Computed values

Ba2Cu2PAs (P-6m2) by OFR2 => R(589 nm) 41.82 %, refractive index at a wavelength of 589 nm 3.473, imaginary part of the refractive index at 589 nm 1.967, refractive index at a wavelength of 193 nm 1.422, imaginary part of the refractive index at 193 nm 1.685
HfZrI4Cl2 (C2), +2% biaxial strain in the (001) plane, other dimensions held by rev-vdW-DF2 => R(589 nm) 14.08 %, refractive index at a wavelength of 589 nm 2.198, imaginary part of the refractive index at 589 nm 0.071, refractive index at a wavelength of 193 nm 2.202, imaginary part of the refractive index at 193 nm 1.187
ZrSi₂ (zirconium disilicide) (Cmcm), +0.75% strain applied along the [100] axis by r2SCAN => R(589 nm) 52.21 %, refractive index at a wavelength of 589 nm 4.284, imaginary part of the refractive index at 589 nm 2.817, refractive index at a wavelength of 193 nm 1.685, imaginary part of the refractive index at 193 nm 2.979; vs observed: unstrained ZrSi2 (Cmcm): refractive index = 3.544
HfZr₃O₈ (I4̄2m) by HSE06+BSE => R(589 nm) 15.59 %, refractive index at a wavelength of 589 nm 2.305
InAl3N2Sb2 (Cmm2) by PBEsol => R(589 nm) 44.18 %, refractive index at a wavelength of 589 nm 2.859, imaginary part of the refractive index at 589 nm 2.366, refractive index at a wavelength of 193 nm 1.167, imaginary part of the refractive index at 193 nm 2.167
In (indium metal) (Immm) by PBEsol => R(589 nm) 88.61 %, refractive index at a wavelength of 589 nm 1.170, imaginary part of the refractive index at 589 nm 6.032, refractive index at a wavelength of 193 nm 0.117, imaginary part of the refractive index at 193 nm 1.812; vs observed: In (I4/mmm): refractive index = 1.5 (at 800 nm)
Yb₃PbC (Pm3̄m) by r2SCAN => R(589 nm) 37.19 %, refractive index at a wavelength of 589 nm 1.433, imaginary part of the refractive index at 589 nm 1.791, refractive index at a wavelength of 193 nm 0.977, imaginary part of the refractive index at 193 nm 1.402
MgHfYAg (P4mm), on the lattice of MgHfZrAg by PBEsol => R(589 nm) 64.04 %, refractive index at a wavelength of 589 nm 2.843, imaginary part of the refractive index at 589 nm 4.106, refractive index at a wavelength of 193 nm 1.050, imaginary part of the refractive index at 193 nm 1.846
TiTaGaC (P3̄m1) by PBEsol => R(589 nm) 48.38 %, refractive index at a wavelength of 589 nm 3.565, imaginary part of the refractive index at 589 nm 2.605, refractive index at a wavelength of 193 nm 1.734, imaginary part of the refractive index at 193 nm 2.482
BaLuCuNiO₅ (P4mm) by r2SCAN => R(589 nm) 43.78 %, refractive index at a wavelength of 589 nm 1.369, imaginary part of the refractive index at 589 nm 2.032, refractive index at a wavelength of 193 nm 2.003, imaginary part of the refractive index at 193 nm 0.561
Mo₂FeB₂ (molybdenum iron boride) (P4/mbm) by r2SCAN => R(589 nm) 56.95 %, refractive index at a wavelength of 589 nm 3.352, refractive index at a wavelength of 193 nm 2.003
Mg₄Pt₂GaSn (P6̄m2) by mBEEF => R(589 nm) 51.05 %, refractive index at a wavelength of 589 nm 3.003, imaginary part of the refractive index at 589 nm 2.918, refractive index at a wavelength of 193 nm 1.283, imaginary part of the refractive index at 193 nm 1.783
MgSnTe₂ (P4/nmm) by WC => R(589 nm) 60.26 %, imaginary part of the refractive index at 589 nm 3.906, refractive index at a wavelength of 193 nm 1.230, imaginary part of the refractive index at 193 nm 2.363
O (oxygen) (P4₂/mnm), at 6 GPa by rev-vdW-DF2 => R(589 nm) 4.536 %, refractive index at a wavelength of 589 nm 1.541, imaginary part of the refractive index at 589 nm 0.005, refractive index at a wavelength of 193 nm 1.899, imaginary part of the refractive index at 193 nm 1.047; vs observed: O2 (solid) at ambient pressure: refractive index = 1.25 (4 K)
CdCuGe₂P₃As (P1) by r2SCAN => R(589 nm) 33.27 %, refractive index at a wavelength of 589 nm 3.388, imaginary part of the refractive index at 589 nm 1.028, refractive index at a wavelength of 193 nm 1.631, imaginary part of the refractive index at 193 nm 2.358
W₂Ru (I4/mmm) by r2SCAN (remark: doubtful: two programs disagree under PBEsol) => R(589 nm) 57.37 %, imaginary part of the refractive index at 589 nm 3.484, imaginary part of the refractive index at 193 nm 3.334
Hf₃InN (Pm3̄m), keeping the Ti₃InN lattice by PBEsol => R(589 nm) 44.03 %, refractive index at a wavelength of 589 nm 3.317, imaginary part of the refractive index at 589 nm 2.251, refractive index at a wavelength of 193 nm 1.615, imaginary part of the refractive index at 193 nm 1.986
Au₂AgCu₂In (P6̄m2) by r2SCAN (remark: doubtful: two programs disagree under PBEsol) => R(589 nm) 49.27 %, imaginary part of the refractive index at 589 nm 2.428, refractive index at a wavelength of 193 nm 1.330
SrPbHf₂O₆ (Pmma), Pmma chemical order, 67% hetero-pairs by HSE06+BSE => R(589 nm) 16.76 %, refractive index at a wavelength of 589 nm 2.387
HfZrAl₄ (F4̄3m) by PBEsol => R(589 nm) 59.31 %, refractive index at a wavelength of 589 nm 3.964, imaginary part of the refractive index at 589 nm 3.785, refractive index at a wavelength of 193 nm 1.308, imaginary part of the refractive index at 193 nm 2.671
HfMn₃Ga₈ (P3m1), at 3 GPa by PBEsol => R(589 nm) 58.26 %, refractive index at a wavelength of 589 nm 3.353, imaginary part of the refractive index at 589 nm 3.631, refractive index at a wavelength of 193 nm 0.857, imaginary part of the refractive index at 193 nm 2.792
Ta₅AgIn₄ (P4/mmm), at 8 GPa by PBEsol (remark: doubtful) => R(589 nm) 52.12 %, refractive index at a wavelength of 589 nm 2.539, imaginary part of the refractive index at 589 nm 2.948
InSb (indium monoantimonide) (Cmcm) by r2SCAN => R(589 nm) 68.30 %, refractive index at a wavelength of 589 nm 3.621, imaginary part of the refractive index at 589 nm 4.933, refractive index at a wavelength of 193 nm 0.776, imaginary part of the refractive index at 193 nm 2.122; vs observed: InSb (phase not stated): refractive index = 4 (at the band-gap energy)
Ba₂ScBiNb₂O₉ (Cmmm) by r2SCAN => R(589 nm) 3.943 %, refractive index at a wavelength of 589 nm 1.451, imaginary part of the refractive index at 589 nm 0.188, refractive index at a wavelength of 193 nm 1.808, imaginary part of the refractive index at 193 nm 1.259
AuBiOS (Cmme) by LAK => R(589 nm) 32.55 %, refractive index at a wavelength of 589 nm 3.549, imaginary part of the refractive index at 589 nm 0.594, refractive index at a wavelength of 193 nm 1.715, imaginary part of the refractive index at 193 nm 2.275
Cd₈S₃O₂SeTe₂ (Pmm2) by PBEsol => R(589 nm) 23.58 %, refractive index at a wavelength of 589 nm 2.818, imaginary part of the refractive index at 589 nm 0.415, refractive index at a wavelength of 193 nm 1.752, imaginary part of the refractive index at 193 nm 1.842
AlBiO₃ (C2/m) by HSE06+BSE => R(589 nm) 17.20 %, refractive index at a wavelength of 589 nm 2.417
GaAs₅ (Cc), at 6 GPa by r2SCAN+D3(BJ) => R(589 nm) 71.12 %, refractive index at a wavelength of 589 nm 3.428, imaginary part of the refractive index at 589 nm 5.279, refractive index at a wavelength of 193 nm 0.975, imaginary part of the refractive index at 193 nm 2.336
Fe₅CoAl₂ (Pbam) by PBEsol => R(589 nm) 63.89 %, refractive index at a wavelength of 589 nm 2.994, imaginary part of the refractive index at 589 nm 4.149, refractive index at a wavelength of 193 nm 1.578, imaginary part of the refractive index at 193 nm 1.868
stannite Cu₂HgSnSe₄, +1% (001) biaxial strain by r2SCAN => R(589 nm) 28.32 %, refractive index at a wavelength of 589 nm 2.742, imaginary part of the refractive index at 589 nm 1.139, refractive index at a wavelength of 193 nm 2.079, imaginary part of the refractive index at 193 nm 1.689
antiperovskite Sc₃InN by PBEsol => R(589 nm) 51.98 %, refractive index at a wavelength of 589 nm 4.184, refractive index at a wavelength of 193 nm 1.168, imaginary part of the refractive index at 193 nm 1.990
TaCoSi (P4₂/mmc) by PBEsol => R(589 nm) 49.71 %, refractive index at a wavelength of 589 nm 4.228, imaginary part of the refractive index at 589 nm 2.509, refractive index at a wavelength of 193 nm 1.533, imaginary part of the refractive index at 193 nm 2.911